According to HSE06 + transition-state theory with a kT/h prefactor, an O vacancy near the interface of a-Al₂O₃ on In₂O₃(001) in the bixbyite (Ia-3) structure (0.0 Å into the bixbyite In2O3 from interface 1, total charge +2, reaction: H in the O vacancy + H on a nearby anion → the vacancy + H2) (remark: one path at one site in one model; not checked against measurements) has a log10 of the zero-point-corrected forward rate per second (at 125 °C) of -3.4 and a log10 of the zero-point-corrected forward rate per second (at 400 °C) of 3.5. According to r²SCAN+rVV10 + transition-state theory with a kT/h prefactor, a Si dangling bond with back-bonds to two Si and one Ge near the interface between SiO₂ and Si₀.₅Ge₀.₅(001) pseudomorphic to Si (0.8 Å into the Si0.5Ge0.5 from interface 2, total charge 0, reaction: Si• + HF → Si-F + H) (remark: one path at one site in one model; the released atom ends up bonded, not free; not checked against measurements) has a log10 of the zero-point-corrected forward rate per second (at 125 °C) of -0.3, a log10 of the zero-point-corrected forward rate per second (at 400 °C) of 5.3, a log10 of the zero-point-corrected reverse rate per second (at 125 °C) of -12.2 and a log10 of the zero-point-corrected reverse rate per second (at 400 °C) of -1.7. At the HSE06 + transition-state theory with a kT/h prefactor level, oxygen vacancy (V_O) close to the interface between amorphous SiO₂ and amorphous InGaZnO₄ (1.3 Å into the amorphous InGaZnO4 from interface 1, total charge 0, reaction: the O vacancy + H2 → 2 H on its cations) (remark: one path at one site in one model; not checked against measurements) shows a log10 of the zero-point-corrected forward rate per second (at 125 °C) of 4.5, a log10 of the zero-point-corrected forward rate per second (at 400 °C) of 8.2, a log10 of the zero-point-corrected reverse rate per second (at 125 °C) of 1.7 and a log10 of the zero-point-corrected reverse rate per second (at 400 °C) of 6.5. According to HSE06 + transition-state theory with a kT/h prefactor, near-interfacial V_O in Si₀.₅Ge₀.₅(001)/SiO₂/HfO₂ (Si₀.₅Ge₀.₅ pseudomorphic to Si) (0.3 Å into the Si0.5Ge0.5 from interface 1, the upper (001) face of Si0.5Ge0.5 against SiO2, total charge 0, reaction: Si-Si + H2 → Si-H + H-Si) (remark: one path at one site in one model; not checked against measurements) has a log10 of the zero-point-corrected forward rate per second (at 125 °C) of -17.2, a log10 of the zero-point-corrected forward rate per second (at 400 °C) of -4.7, a log10 of the zero-point-corrected reverse rate per second (at 125 °C) of -6.0 and a log10 of the zero-point-corrected reverse rate per second (at 400 °C) of 2.0. At the RPBE + transition-state theory with a kT/h prefactor level, a regular Si-N bond near the interface of Si3N4 on the polar faces of GaN (1.1 Å into the amorphous Si3N4 from interface 2, the N face, (000-1), of GaN against Si3N4, total charge 0, reaction: Si-N + H2O → Si-OH + H-N) (remark: one path at one site in one model; the bonds that change differ from those named; an end point may not be fully relaxed; may include a change elsewhere in the stack; more than one step, with one saddle converged; not checked against measurements) shows a log10 of the zero-point-corrected forward rate per second (at 125 °C) of -8.4 and a log10 of the zero-point-corrected forward rate per second (at 400 °C) of 0.5. At the HISS + transition-state theory with a kT/h prefactor level, a Si dangling bond (two O neighbors and one Si neighbor) near the interface between SiO₂ and Si₀.₇₅Ge₀.₂₅(110) pseudomorphically strained to Si (1.4 Å into the amorphous SiO2 from interface 1, total charge +1, reaction: Si-H + H in a bond of the channel → bare Si + H2) (remark: one path at one site in one model; the same calculation in HSE06 missed its lab check) shows a log10 of the zero-point-corrected forward rate per second (at 125 °C) of -5.8, a log10 of the zero-point-corrected forward rate per second (at 400 °C) of 2.1, a log10 of the zero-point-corrected reverse rate per second (at 125 °C) of -3.1 and a log10 of the zero-point-corrected reverse rate per second (at 400 °C) of 3.7. According to RPBE + transition-state theory with a kT/h prefactor, an O vacancy near the interface of SiO₂ on both polar faces of 4H-SiC (0.4 Å into the amorphous SiO2 from interface 2, the C face, (000-1), of 4H-SiC against SiO2, total charge 0, reaction: Si-C + H2 → Si-H + H-C) (remark: one path at one site in one model; not checked against measurements) has a log10 of the zero-point-corrected forward rate per second (at 125 °C) of 4.6, a log10 of the zero-point-corrected forward rate per second (at 400 °C) of 8.2, a log10 of the zero-point-corrected reverse rate per second (at 125 °C) of -19.4 and a log10 of the zero-point-corrected reverse rate per second (at 400 °C) of -6.0. According to HISS + transition-state theory with a kT/h prefactor, a dangling bond of N3≡Ga• type near the Al₀.₂₅Ga₀.₇₅N(0001)/Al₂O₃ interface (0.9 Å into the Al0.25Ga0.75N from interface 1, the Ga face, (0001), of Al0.25Ga0.75N against Al2O3, total charge 0, reaction: Ga-H + H′2 → Ga-H′ + HH′) (remark: one path at one site in one model; not checked against measurements) has a log10 of the zero-point-corrected forward rate per second (at 125 °C) of -2.4, a log10 of the zero-point-corrected forward rate per second (at 400 °C) of 4.1, a log10 of the zero-point-corrected reverse rate per second (at 125 °C) of -7.0 and a log10 of the zero-point-corrected reverse rate per second (at 400 °C) of 1.4. At the HISS + transition-state theory with a kT/h prefactor level, ordinary Zn–O bond in the vicinity of the interface of amorphous Al₂O₃ on amorphous InGa₃Zn₂O₈ (0.5 Å into the amorphous InGa3Zn2O8 from interface 2, total charge 0, reaction: among the atoms of Zn-O + H2O, a step that breaks O-Al, Al-O and O-H and forms In-O, O-Al and O-H) (remark: one path at one site in one model; a more direct path may be much lower; not checked against measurements) shows a log10 of the zero-point-corrected forward rate per second (at 125 °C) of 7.3, a log10 of the zero-point-corrected forward rate per second (at 400 °C) of 9.8, a log10 of the zero-point-corrected reverse rate per second (at 125 °C) of 10.9 and a log10 of the zero-point-corrected reverse rate per second (at 400 °C) of 12.0. According to RPBE + transition-state theory with a kT/h prefactor, a Si dangling bond (backed by three Si, a centre of the Pb family) near the interface of Si₂N₂O on (001) silicon (0.8 Å into the Si from interface 1, total charge 0, reaction: Si-H → H in one of that atom's back bonds) (remark: one path at one site in one model; the same calculation in HSE06 missed its lab check) has a log10 of the zero-point-corrected forward rate per second (at 125 °C) of -7.0 and a log10 of the zero-point-corrected forward rate per second (at 400 °C) of 1.4. According to HISS + transition-state theory with a kT/h prefactor, an N dangling bond bonded to three Ga in the Al<sub>2</sub>O<sub>3</sub>/GaN(0001) interfacial region (1.1 Å into the GaN from interface 2, the N face, (000-1), of GaN against Al2O3, total charge +1, reaction: among the atoms of N-H + H on an anion, a step that breaks N-H, Al-O, Al-O, Al-O and O-H and forms N-H, Al-O, O-Al, Al-O and O-H) (remark: one path at one site in one model; a more direct path may be much lower; not checked against measurements) has a log10 of the zero-point-corrected forward rate per second (at 125 °C) of 0.0, a log10 of the zero-point-corrected forward rate per second (at 400 °C) of 5.5, a log10 of the zero-point-corrected reverse rate per second (at 125 °C) of -3.4 and a log10 of the zero-point-corrected reverse rate per second (at 400 °C) of 3.5. According to HISS + transition-state theory with a kT/h prefactor, an unsaturated As bond with As, Ga and In back-bonds, one each, near the interface of Al₂O₃ on As-terminated In₀.₅Ga₀.₅As(001) (1.4 Å into the In0.5Ga0.5As from interface 2, the lower As-terminated (001) face of In0.5Ga0.5As against Al2O3, total charge +1, reaction: As-H + H on an anion → bare As + H2) (remark: one path at one site in one model; the bonds that change differ from those named; more than one step, with one saddle converged; not checked against measurements) has a log10 of the zero-point-corrected forward rate per second (at 125 °C) of -0.6 and a log10 of the zero-point-corrected forward rate per second (at 400 °C) of 5.1.